First-principles data

According to r²SCAN on r²SCAN+rVV10 geometries, a C atom (in C7H9Ru; bonded to 3 C and Ru) of the adsorbed product of the step N-H* + Ru(EtCp)2 → N-Ru(EtCp)* + EtCpH on (0001) face of beta-Si3N4 bearing 6.0 NH2 and 6.0 NH species per square nanometre (coverage 0.67 per nm²) (remark: the product may have lower forms) has a ground-state partial charge on C from Bader analysis of -0.08 e, a C Bader charge (core-hole state, incl. hole charge) of -1.16 e and a ΔN_Bader of the adsorbate (core-hole state minus ground state, overestimates charge transfer) of 0.28.
At the RPBE on rescaled r²SCAN geometries level, a free-standing 0.4 nm thick (001) film of Mo2N (I41/amd) (6 atomic layers, 300 K, current along the more conductive in-plane <100> axis) (remark: not checked against measurements) shows a ballistic Landauer conductance per unit width at μ − EF = -0.2 eV of 3.18 G₀/nm, a ballistic Landauer conductance per unit width at μ − EF = -0.1 eV of 3.36 G₀/nm, a ballistic Landauer conductance per unit width at μ − EF = +0.1 eV of 5.03 G₀/nm and a ballistic Landauer conductance per unit width at μ − EF = +0.2 eV of 5.05 G₀/nm.
According to r2SCAN meta-GGA, H interstitial in amorphous Ga-Zn-O (Ga:Zn = 1:5) (150-atom sample no. 5, Fermi level at the conduction band minimum, against ½H2) (remark: a learned potential made the glass; not checked against measurements; the trap may ionise in a larger cell; includes a lasting rearrangement of the glass) has a formation energy of a hydroxyl with two nearby trapped electrons at the most stable site in charge state -1 of 0.13 eV.
At the RPBE//r²SCAN+rVV10 level, the etch step *RuOCl + *Cl → RuOCl2(g) (the Ru is an adatom, and takes Cl from the terrace) on Ru(0001) at a terrace loading of 1.0 Cl/nm² (1.01 nm² cell) (remark: not checked against measurements; its electronic state is in doubt; the open-shell product is less sure) shows an overall reaction energy to the desorbed products of 3.83 eV and a product desorption energy of 3.14 eV.
According to transition-state theory on optB88-vdW//r²SCAN+rVV10, tricarbonyl(trimethylenemethane)ruthenium adsorbed on a full inhibitor layer of butanethiol (bound by BuSH → C4H9S* + H*; 5.1 per nm²), less one molecule per cell, on clean TiSi2(001) with the C54 structure (1.57 nm² cell) (remark: not checked against measurements; the slab has a lower form; with estimated vibrations) has an Arrhenius E_des for intact molecular desorption at 250 °C of 0.60 eV, a log10(k_des/s⁻¹) for molecular desorption at 150 °C of 10.4, a log10(k_des/s⁻¹) for molecular desorption at 250 °C of 11.8 and a log10(k_des/s⁻¹) for molecular desorption at 350 °C of 12.7.
According to PBEsol (partly with r²SCAN force constants) + T-matrix and Boltzmann transport, Ge on B's site in cubic BAs (F-43m) (charge +1, no free-carrier scattering, 1e20 defects/cm³) (remark: the same calculation in r2SCAN missed its lab check on dopants that give free carriers; from a small supercell, whose images affect the defect strongly) has an average inverse relaxation time for phonon-defect scattering at 1.5 THz (mass term only) of 0.20 ns⁻¹, an average inverse relaxation time for phonon-defect scattering at 2 THz (mass term only) of 0.74 ns⁻¹, an average inverse relaxation time for phonon-defect scattering at 3 THz (mass term only) of 7.2 ns⁻¹, an average inverse relaxation time for phonon-defect scattering at 4 THz (mass term only) of 46 ns⁻¹, an average inverse relaxation time for phonon-defect scattering at 6 THz (mass term only) of 19 ns⁻¹ and an average inverse relaxation time for phonon-defect scattering at 8 THz (mass term only) of 12 ns⁻¹.
According to LAK on r²SCAN geometries, an O atom (bonded to 3 In and 1 Zn; 2.33 Å from the defect) at an O vacancy (charge +2; the missing O was bonded to 3 In and 1 Zn; nearest metals Zn at 1.9 Å, In at 2.3 Å, In at 2.6 Å, In at 2.7 Å and In at 3.2 Å) in In-Zn-O in the amorphous phase (In:Zn at. ratio 2:1) (remark: such values missed their lab check; a learned potential made the glass) has a C_Q (e²qQ/h) of ¹⁷O of 2.60 MHz.
At the harmonic transition-state theory on optB88-vdW//rev-vdW-DF2 level, the loss of fluorine from Al(N(CH3)2)3F* to form Al(N(CH3)2)3* and F* on aluminum-terminated RuAl(100) (remark: the same calculation in rev-vdW-DF2 missed its lab check on barriers) shows a log10 of the forward rate coefficient in s⁻¹ at 200 °C of 8.5, a log10 of the forward rate coefficient in s⁻¹ at 300 °C of 9.4, a log10 of the forward rate coefficient in s⁻¹ at 400 °C of 10.0 and a log10 of the backward rate constant in site⁻¹ s⁻¹ at 300 °C and unit coverages of 9.6.
According to PBE0-D3(BJ)//ωB97X-D3(BJ), the reactant complex of the gas-phase reaction CoCp(CO) + C6H5OH → CoH(OC6H5)Cp(CO) (triplet; second reactant: a molecular model of a phenolic hydroxyl; surface modeled: an oxidised carbon mask, or a resist) (remark: not checked against measurements) has a H_rel (298 K, separated reactants as zero) of -24.9 kJ/mol.
According to PBE0-D3(BJ)//ωB97X-D3(BJ), the gas-phase dissociative ionization e⁻ + SbCl2(OMe) → SbCl(OMe)⁺ + Cl + 2 e⁻ (remark: not checked against measurements) has a 0 K thermochemical limit for the reaction of 11.16 eV.
According to r2SCAN meta-GGA, an O atom (bonded to 1 In, 1 Ga and 1 Zn; 2.45 Å from the defect) at interstitial H (charge -1; as H on metal; nearest metals Ga at 1.6 Å, In at 2.3 Å, Zn at 2.7 Å, Ga at 3.0 Å and Ga at 3.0 Å) in low-density non-crystalline InGaZnO4 (mass density 4.75 g/cm³) (remark: not checked against measurements; a learned potential made the glass; usually not the lowest form at this charge; includes a lasting rearrangement of the glass; without the cell's charged background, about 0.2 eV higher per unit of positive charge; with the core hole its sign may differ) has a ΔEB(O 1s, initial state) with respect to the pristine-film O average of -0.04 eV and an initial-state chemical shift of the O 1s XPS binding energy from the same atom's defect-free value of -0.06 eV.
According to r²SCAN+rVV10, the reaction Si-CH3 + H2 → Si-H + CH4 of one molecule with one Si-CH3 bond in Si27C18O45H54 model of porous organosilicate glass (SiCOH) with two methyls for every three silicon atoms (at one 1.84 Å bond picked as typical, with the attacked Si bonded to 3 O and 1 C, and the leaving C to 3 H and 1 Si at angles of 111°, 111° and 111° to the bond) (remark: the glass is a bond-switching model) has a ZPE correction to the energy of the reactant complex (relative to the isolated molecule and pristine glass) of 0.05 eV and a ZPVE correction to the reaction energy (free molecule and guest-free glass as reactants, by-product released to the gas phase) of 0.19 eV.
At the r²SCAN+rVV10 on r²SCAN geometries level, amorphous SiOₓ (x = 1.5) containing one interstitial Ru atom (mean over cells' lowest sites) (remark: not checked against measurements; the glass is a bond-switching model; inside a band) shows an ε(+/2+) − Ev of -0.38 eV.
At the HSE06 on r²SCAN geometries level, a Zn atom (neighbours O at 1.87, 1.88 and 1.96 Å; nearest metal Ga at 2.96 Å; 2.08 Å from the defect) at an O vacancy (charge +1; the missing O was bonded to 2 In and 2 Zn; nearest metals In at 1.9 Å, Zn at 2.1 Å, In at 2.4 Å, Zn at 2.5 Å and Zn at 3.5 Å) in amorphous mixed oxide of indium, gallium and zinc in the atomic proportions 2:1:3 (remark: a learned potential made the glass; this form is never the stable one in HSE06) shows a s-channel spin population in the atom's projector augmented-wave sphere of 0.007 electrons, a p-projected spin density integrated over the atomic PAW sphere of 0.018 electrons and an on-site d spin population (PAW sphere) of 0.016 electrons.
According to r²SCAN+rVV10, the reaction Si3H8(g) + H* → Si2H5* + SiH4(g) (exchange with a surface group; the molecule's Si atom gives one of its own H atoms to the leaving group, and takes the surface's) at a surface Si atom on (111)-oriented Si surface capped with H atoms (1.15 nm² cell) (remark: the saddle covers only part of the step; so low a frequency is only rough) has a lower bound on the magnitude of the TS imaginary frequency of 82 1/cm.
According to r²SCAN-D4//ωB97X-D3(BJ), the gas-phase addition RuO4 + BH3 → RuH(O)3(BH2O) (remark: not checked against measurements; a species has a lower, rearranged form) has a reaction enthalpy ΔHr (298 K) of -73.4 kJ/mol.